First-principles data

a near-interface In vacancy at Al2O3 on In-terminated InP(001) (9.4 Å into the InP from interface 2, the lower cation-terminated (001) face of InP against Al2O3, at a site bonded to 4 P) was studied in HISS (remark: one site in one model; a metastable level in HSE06; the same calculation in HSE06 missed its lab check), where its thermodynamic charge transition level ε(-2/-3) referenced to the InP valence band maximum equals 1.32 eV.